Calculated properties

With DFT-r2SCAN, we obtain for orthorhombic Ca3Rh2Si2 (space group Pbcm) an E_f of -0.81 eV atom⁻¹.

With DFT-r2SCAN, we obtain for monoclinic PbP2O6 (space group P21/c) a hole effective mass at 4 degrees from the crystallographic a direction of 3.9 mₑ, an effective mass of holes in the b direction of 41 mₑ and a hole effective mass at 4 degrees from the direction perpendicular to the ab plane of 46 mₑ.

With DFT-r2SCAN, we obtain for hexagonal Sc4C2SbSe (space group P-6m2) an average atomic basin volume of scandium from Bader analysis of 10.4 Å³, an average atomic basin volume of carbon from Bader analysis of 18.8 Å³, an average atomic basin volume of antimony from Bader analysis of 32.8 Å³ and an average atomic basin volume of selenium from Bader analysis of 25.9 Å³.

With DFT-r2SCAN, we obtain for Ba12AgAu6 (space group Im-3) a G of 4.1 GPa, a Young modulus of 11.2 GPa, a transverse contraction ratio of 0.36, a theoretical density of 6.04 g/cc, a bulk modulus of 13.8 GPa and an elastic anisotropy index Aᵁ of 2.3.

Calculations on tetragonal W2Rh9Ga (space group P4/mmm) with DFT-r2SCAN yield an average partial charge on tungsten by Bader partitioning of 1.15 e, an average partial charge on rhodium by Bader partitioning of -0.33 e and an average partial charge on gallium by Bader partitioning of 0.64 e.

Calculations on orthorhombic Ni2CuGa (space group Pmmn) with DFT-r2SCAN yield a mean atomic volume of 11.3 Å³ per atom.

With DFT-r2SCAN, we obtain for orthorhombic Rb3RhO3 (space group Cmcm) an average partial charge on rubidium by Bader partitioning of 0.82 e, an average partial charge on rhodium by Bader partitioning of 0.84 e and an average partial charge on oxygen by Bader partitioning of -1.10 e.

With DFT-r2SCAN, we obtain for tetragonal MgTiCu4Zn2 (space group P4/mmm) an E_f of -0.12 eV atom⁻¹.

With DFT-r2SCAN, we obtain for tetragonal LaPd3Si (space group P4mm) an E_f of -0.92 eV atom⁻¹.

With DFT-r2SCAN, we obtain for orthorhombic Ni3RuSi2 (space group Pmc21) a mean imaginary part of the interband dielectric function from 800 to 2500 nm of 39.

Calculations on orthorhombic Sr3LaCu2O8 (space group Amm2) with DFT-r2SCAN yield a bulk modulus B of 134 GPa.

Calculations on monoclinic Sc6CuAl3 (space group P21/m) with DFT-r2SCAN yield an average partial charge on scandium by Bader partitioning of 1.24 e, an average partial charge on copper by Bader partitioning of -2.20 e and an average partial charge on aluminum by Bader partitioning of -1.74 e.